Simulation summary

compound; symmetry; theory; energy of mixing from ZrSiO4 and TiSiO4 in the I41/a structure [meV/atom]
TiZrSi₂O₈; I4̄; MACE-MPA-0+D3(BJ) (machine-learned potential); 18.50